Simulation summary

When MnLi2Sn (Fm-3m) is calculated with LDA (remark: without LO-TO splitting), the ω<sub>max</sub>(Γ) is 410 1/cm.